Computed values

Within GGA-PBEsol, a (110)-stacked superlattice of MgO and ZnO, both in the sodium chloride structure (2 and 1 cation planes in turn, stress-free, space group Immm) (remark: not checked against measurements) is found to have a lowest Γ-point optical phonon frequency (24-atom cell, no LO-TO splitting) of 111 cm⁻¹ and a maximum zone-center optical frequency ω<sub>max</sub> for the 24-atom cell excluding LO-TO splitting of 624 cm⁻¹. The (111) surface of SrO [Fm-3m] (17.9 Å slab, with a stepped cut in a cell of 7.30 × 7.30 Å at 60°, on one of the slab's two faces, for the O atom 2.36 Å below the outermost atom) was studied in r²SCAN (remark: may depend on the slab's thickness), where its partial charge from Bader analysis equals -1.54 e and its minimum O-Sr distance equals 2.539 angstrom. Within binary-encounter-Bethe (BEB) theory on G0W0 levels//ωB97X-D3(BJ), gaseous Ga(CH2SiMe3)Cl2 (name: dichloro(trimethylsilylmethyl)gallium) (remark: not checked against measurements) is found to have a 100 eV total electron ionisation (EI) cross-section of 24.1 Å², a 200 eV total electron ionisation (EI) cross-section of 18.9 Å², a 500 eV total electron ionisation (EI) cross-section of 11.2 Å² and a 1000 eV total electron ionisation (EI) cross-section of 6.82 Å². The reaction HfI* + F* + SiI4(g) → HfI2* + SiFI3(g) at a top Hf atom (originally bonded to 6 F) on a-HfOF<sub>2</sub> (in-plane supercell area: 1.39 nm2) was studied in ωB97M-V//r²SCAN+rVV10 (remark: not checked against measurements; a state may be metastable; one site of one small amorphous model), where its ΔE of ligand uptake equals -0.22 eV. Within DLPNO-CCSD(T)/CBS//B3LYP-D4 plus ωB97M-V/SMD solvation, the transformation of Hf(OH)<sub>3</sub>(OHfF<sub>2</sub>(OH)) into HfF<sub>2</sub>Cl(OH) and Hf(OH)<sub>4</sub> by reaction with HCl under aqueous conditions (1 mol dm⁻³ in pure water, undissociated forms, no explicit solvent) (remark: checked against only a few measurements) is found to have a ΔG<sub>rxn</sub> at 25 °C of -9.5 kJ mol⁻¹. Within HSE, charge-compensated Eu-doped tetragonal ZrO<sub>2</sub> (P42/nmc) with Eu on 6.25% of cation sites and vacancies on 1.56% of O sites (stress-free, Zr<sub>30</sub>Eu<sub>2</sub>O<sub>63</sub> SQS supercell, one configuration) (remark: not checked against measurements) is found to have a one third of the trace of the optical dielectric tensor of 4.69. Within r²SCAN+rVV10 with HSE06 band edges, C on Cd's site in zinc-blende CdTe [F-43m] (remark: such peaks were too low in GaN) is found to have a vertical emission energy for radiative electron capture by the +1 state of 0.72 eV. An O atom (of a hydroxyl; neighbours In at 2.12 Å (which has 5 O), In at 2.19 Å (6 O); H at 0.988 Å; 0.99 Å from the defect) at interstitial H (charge +1; as a hydroxyl; nearest metals In at 2.5 Å, In at 2.6 Å, In at 2.7 Å, In at 2.8 Å and In at 3.0 Å) in amorphous In2O3 was studied in LAK with a full core hole on r²SCAN geometries (remark: such values missed their lab check; a learned potential made the glass), where its O K-edge XANES onset shift (same atom, with defect minus without) equals 2.60 eV and its O K-edge XAS centroid shift vs. the same atom in the defect-free structure equals 1.05 eV. Within r²SCAN+rVV10, one Se atom on unsupported pristine monolayer WSe<sub>2</sub> in the 1H phase (at the penetration transition state) (remark: bonds of the sheet break open; new bonds form within the sheet; the top is a crossing of two spin states, not a saddle; changing places with one of the sheet's atoms may be far easier) is found to have a guest–midplane distance of 0.00 angstrom, a partial charge on Se (Bader) of -0.31 e, a μ_Se (PAW sphere) of 0.20 μ_B, a distance d(Se–W) from the guest Se to the sheet's closest W of 2.42 angstrom, a largest sheet-atom displacement of 1.47 angstrom and a substrate deformation energy of 6.19 eV. Within LAK with a full core hole on r²SCAN geometries, an O atom (neighbours Ga at 1.91 Å (which has 4 O), Ga at 1.92 Å (4 O), In at 2.26 Å (5 O); 1.64 Å from the defect) at an O vacancy (charge +2; the missing O was bonded to 3 Ga; nearest metals Ga at 1.9 Å, Ga at 2.1 Å, Ga at 2.4 Å, Ga at 3.1 Å and In at 3.3 Å) in amorphous In-Ga oxide (In:Ga = 1:2) (remark: such values missed their lab check; a learned potential made the glass) is found to have an O K-edge XANES onset shift (same atom, with defect minus without) of 0.81 eV and an O K-edge XAS centroid shift vs. the same atom in the defect-free structure of -0.07 eV. Within GGA-PBEsol, ZrO<sub>2</sub> in the polar orthorhombic phase (space group Pca2_1, No. 29) with uncompensated V_O on 3.12% of O sites ((111) film at -2% biaxial strain, Zr32O62 cell, lowest unconstrained path found for polarization reversal in 32 formula units) (remark: not checked against measurements; the path passes a structure below both polar states; a path that begins at a vacancy wasn't tried) is found to have a polarization reversal barrier of 19.3 meV per formula unit. the intermediate in the aqueous cleavage of the Si-O bond of Si(CH2CH2CF3)(OH)2-OSiH3 (a cluster model of a low-k film or a silane's monolayer) by acid hydrolysis with H3O⁺ (3 further explicit waters, etchant at 1 mol/L, associative path; at this point: adduct) was studied in ωB97M-V/SMD//B3LYP-D4, where its WBI(Si–O_leaving) equals 0.35, its net atomic charge of the silicon centre from intrinsic atomic orbitals equals 1.79 e and its IAO charge on the leaving O equals -0.84 e. Ru interstitial in a-As<sub>2</sub>Se<sub>3</sub> (lowest-energy site per supercell, averaged over supercells) was studied in DD-PBE0 on r²SCAN geometries (remark: not checked against measurements; a learned potential made the glass; the guest binds to a flaw of the glass in some cells), where its trap level E<sub>t</sub> − E<sub>v</sub> (+4/+2) equals 0.06 eV, its trap level E<sub>t</sub> − E<sub>v</sub> (+2/0) equals 0.59 eV and its trap level E<sub>t</sub> − E<sub>v</sub> (0/-1) equals 1.12 eV. the decomposition of Ni(CO)<sub>4</sub>* to Ni(CO)<sub>3</sub>* + CO* on CH<sub>3</sub>-covered Ni/Si-terminated NiSi(111) at 3.5 CH<sub>3</sub>/nm² (periodic surface cell of 1.16 square nanometres) was studied in optB88-vdW//rev-vdW-DF2 (remark: the same calculation in rev-vdW-DF2 missed its lab check on clean surfaces' barriers; the layer rearranges into a higher form than its reference, and a lower one may exist), where its activation energy from the adsorbed reactant equals 0.55 eV and its apparent activation energy relative to the gas-phase reactant equals 0.01 eV. An O atom (bonded to 3 In and 1 Ga; 2.90 Å from the defect) at an O vacancy holding two H (charge 0; as two H on metals; the missing O was bonded to 2 Ga and 1 Zn; nearest metals Ga at 1.6 Å, Ga at 2.1 Å, Zn at 2.1 Å, Ga at 3.2 Å and In at 3.5 Å) in amorphous oxide with a metal composition of In:Ga:Zn = 10:1:1 was studied in r²SCAN (remark: such values missed their lab check; a learned potential made the glass; includes a lasting rearrangement of the glass), where its ¹⁷O QCC (C_Q) equals -2.01 MHz and its η<sub>Q</sub> equals 0.38. Within r²SCAN ΔSCF on r²SCAN+rVV10 geometries, a C atom (in C5HF6O2, which has no bond to the surface; bonded to H and 2 C) of reacted hexafluoroacetylacetone (enol) (split into C5HF6O2 (with no bond to the surface) and H (on N)) on NH<sub>2</sub>/NH<sub>3</sub>-terminated GaN(0001) (3:1, one adsorbate on each top Ga atom) (coverage 0.95 × 10¹⁴ cm⁻²) (remark: not checked against measurements; the slab has an unscreened polarization field; other products may be lower) is found to have a chemical shift ΔE<sub>b</sub> of the C 1s binding energy relative to the C site bonded to H and 2 C in gas-phase hfacH of -3.43 eV, an initial-state part of the C 1s shift (relative to C bonded to H and 2 C in gaseous Hhfac) of -2.23 eV and a final-state (screening) part of the C 1s shift (relative to C bonded to H and 2 C in gaseous Hhfac) of -1.20 eV. Within r²SCAN on HSE06 geometries, Y on Ti's site next to interstitial H in anatase TiO2 [I41/amd] (charge +1, spin 1/2, about Cs symmetry, nucleus: O with 3 Ti at 1.92 to 2.00 Å, 2.67 Å from the atom with the most spin, mean of 2 alike) (remark: a lower, rearranged state exists; in a test radical the isotropic part was over 25% off the all-electron value) is found to have an isotropic ¹⁷O HFCC of -12.0 MHz and an anisotropic ¹⁷O hyperfine coupling constant b (A∥ = a + 2b) of -7.89 MHz. Within HSE, an O atom (bonded to 3 Zr at 2.01 to 2.19 Å; 2.5 Å from the defect's centre; 0.7 Å into the amorphous ZrO2 from the interface) at an O vacancy (charge 0; 1.9 Å into the amorphous ZrO2 from the interface) in a stack of amorphous ZrO2 on amorphous Al2O3 (remark: one small model of the interface) is found to have a ground-state IAO charge of O of -0.74 e. A Ga atom (neighbours O at 1.91, 1.92, 1.94 and 2.08 Å; H at 1.65 Å; nearest metal In at 3.15 Å; 1.65 Å from the defect) at an O vacancy holding one H (charge -1; as H on metal; the missing O was bonded to 1 In and 2 Ga; nearest metals Ga at 1.8 Å, Ga at 2.0 Å, In at 2.4 Å, Ga at 2.8 Å and In at 3.1 Å) in amorphous In-Ga-O with In:Ga = 2:1 was studied in r²SCAN ΔSCF (remark: not checked against measurements; a learned potential made the glass; it may ionize in a larger cell; metals trap two of the electrons, and in HSE06 such forms are almost never as stable as charge +1; without the cell's charged background, about 0.2 eV higher per unit of positive charge), where its ΔBE(Ga 2p) relative to the Ga mean in the defect-free film equals -0.27 eV. an interfacial N dangling bond backed by three Ga, with F added, in SiO<sub>2</sub> on the polar faces of GaN (1.0 Å from the SiO<sub>2</sub>/N-face GaN(000-1) interface (interface 2), on the GaN side) was studied in r²SCAN (remark: one site in one model; the site was built around H, so may be tight; a lower structure may be missing; the passivant doesn't stay bonded at the defect; the defect moves or rebonds away from this site; not checked against measurements), where its E<sub>b</sub> (positive = bound) vs. F_i at 4.9 Å depth in GaN, E<sub>F</sub> = (E<sub>V</sub> + E<sub>C</sub>)/2 of GaN equals 1.36 eV and its binding energy (bound if positive) versus interstitial F at a depth of 4.9 Å in GaN, Fermi energy at the CBM of GaN equals 0.82 eV. Within rev-vdW-DF2, N in-diffusion at Co/Si-terminated CoSi(100) (most weakly bound N adatom at a coverage of 5.1 atoms/nm² (4 per cell), the rest remaining adsorbed, from its most stable surface site to its most stable subsurface site within 2.15 Å of the surface) (remark: not checked against measurements; metastable, as a structure with two adatoms bonded lies lower; the saddle leads to a state with a displaced host atom) is found to have an overall barrier height excluding zero-point energy of 0.66 eV, a ZPE correction to the activation energy of -0.03 eV and a frequency factor at 300 °C of 8.9e+12 s⁻¹. Within r²SCAN, an O atom (bonded to 4 In; 2.70 Å from the defect) at interstitial H (charge +1; as a hydroxyl; nearest metals Ga at 2.3 Å, In at 2.7 Å, In at 2.7 Å, In at 2.9 Å and In at 2.9 Å) in amorphous oxide with a metal composition of In:Ga:Zn = 3:1:2 (remark: not checked against measurements; a learned potential made the glass; includes a lasting rearrangement of the glass; without the cell's charged background, about 0.2 eV higher per unit of positive charge; with the core hole its sign may differ) is found to have a ΔE<sub>B</sub>(O 1s, initial state) with respect to the pristine-film O average of -0.49 eV and an initial-state contribution to the O 1s binding energy shift, referenced to the same atom with no defect present of -0.18 eV. Within RPBE on r²SCAN+rVV10 geometries, wurtzite AlN(0001) sandwiched between short-circuited Ru(0001) electrodes (8 cation planes thick, hcp Ru strained to fit the film, abrupt single-domain model, with 1/3 N added for each outermost cation at its top interface) (remark: not checked against measurements) is found to have a ferroelectric modulation of the two-interface mean electron barrier (P↑ minus P↓) of 0.17 eV and an areal energy difference ΔE/A (polarised up minus polarised down) of -0.94 J/m2. the dissociation of adsorbed Ir(CH<sub>2</sub>CHCH<sub>2</sub>)<sub>3</sub> into adsorbed Ir(CH<sub>2</sub>CHCH<sub>2</sub>)<sub>2</sub>(CH<sub>2</sub>CHCH) and H on H-precovered Ir(211) (5.5 H atoms per nm²) (periodic surface cell of 1.82 square nanometres) was studied in rev-vdW-DF2 (remark: this method missed its lab check on clean surfaces' barriers; the barrier may be too high, as the path starts above the reactants' lowest state), where its activation energy from the adsorbed reactant equals 0.60 eV and its ΔΔE_TS (covered − clean, each vs. gas phase) equals 2.34 eV. A Ga atom (with a share of the trapped electrons; neighbours O at 1.89, 1.89 and 2.06 Å; nearest metal Zn at 2.52 Å; 1.95 Å from the defect) at an O vacancy (charge 0; the missing O was bonded to 2 Ga and 1 Zn; nearest metals Zn at 1.5 Å, Ga at 1.9 Å, Ga at 2.4 Å, Zn at 3.2 Å and Zn at 3.4 Å) in amorphous Ga-Zn oxide (Ga:Zn = 1:2) was studied in HSE06 ΔSCF on r²SCAN geometries (remark: not checked against measurements; a learned potential made the glass), where its ΔBE(Ga 2p) relative to the Ga mean in the defect-free film equals -0.56 eV. Within GGA-PBEsol, non-polar orthorhombic (Pbcn) ZrO2 with S on 3.12% of the anion sites (no external stress, supercell composition Zr<sub>32</sub>O<sub>62</sub>S<sub>2</sub>) (remark: not checked against measurements) is found to have an energy relative to the polar orthorhombic Pca2_1 phase of 77.7 meV per formula unit. Within rev-vdW-DF2, Ag_3 on β-Si<sub>3</sub>N<sub>4</sub>(10-10) (4.5 NH<sub>2</sub> nm⁻² and 4.5 NH nm⁻²) (lowest-energy structure found, unreacted with the surface) (remark: the same calculation in r2SCAN+rVV10 missed its lab check; may include a change of the surface itself) is found to have an adatom detachment energy (one atom, final state an isolated adatom) of 0.98 eV. SnSSe on ZrSe<sub>2</sub> with the S plane at the interface (S-Sn-Se upward), AbC BcA stacking (bottom-up stacking notation, uppercase anions, strained into a commensurate 1×1 cell) was studied in rev-vdW-DF2 (remark: not checked against measurements; rough, as the gap is nearly or fully closed), where its electrostatic potential jump from the vacuum below to the vacuum above equals 186.0 mV, its rigid-layer shear mode frequency equals 12.8 cm⁻¹ and its out-of-plane rigid-layer mode frequency equals 30.8 cm⁻¹. Within HSE06 ΔSCF on r²SCAN+rVV10 geometries, a Ni atom (in a molecule with no bond to the surface; bonded to 4 O) of intact adsorbed Ni(acac)2 on silanol-terminated SiO<sub>2</sub> (α-cristobalite, (101) face) with 4.9 single ≡Si–OH sites per nm² (coverage 0.61 × 10¹⁴ cm⁻²) (remark: its lab check passed, but had no case like this; its calibration, in a metal, may not carry over; functionals disagree widely; less sure for a transition metal in a compound) is found to have a Ni 2p3/2 core-level binding energy (CLBE, from the surface's pre-adsorption vacuum level, aligned to one measured peak) of 861.88 eV. Within HSE, a complex of magnesium incorporated on the silicon sublattice and a silicon-on-carbon antisite defect in 4H-SiC [P6<sub>3</sub>mc, #186] (4H polytype, charge +3, spin 1/2, on the quasi-cubic site of C and the quasi-cubic site of Si, about Cs symmetry, nucleus: Si with 3 C at 1.86 to 1.89 Å, 3.25 Å from the atom with the most spin) (remark: the isotropic part lacks core polarization) is found to have an isotropic HFCC of ²⁹Si of 39.2 MHz and a ²⁹Si dipolar hyperfine coupling T (A∥ = a<sub>iso</sub> + 2T) of 7.75 MHz. Within r²SCAN+rVV10//rev-vdW-DF2, the reaction Ru(chd)(CO)3* + O* → Ru(cyclo[CH2CHCHCHCHCH])(CO)3* + OH* on Ru(10-15) (chd: 1,3-cyclohexadiene) (remark: this method puts whole depositions too far uphill; an adsorbate's ring lies on the surface, and has nearly left its metal) is found to have an energy change of the surface reaction, each species adsorbed on its own of -0.52 eV. a Si dangling bond (backed by three O) near the interface of SiO2 on Si(001) (model 2) (2.6 Å into the amorphous SiO2 from interface 1, total charge 0, reaction: Si-H + H2S → Si-SH + H2) was studied in r²SCAN+rVV10 (remark: one path at one site in one model; not checked against measurements), where its activation barrier in the forward direction equals 2.52 eV, its reverse barrier equals 2.26 eV and its energy difference between final and initial states, E<sub>f</sub> − E<sub>i</sub> equals 0.26 eV.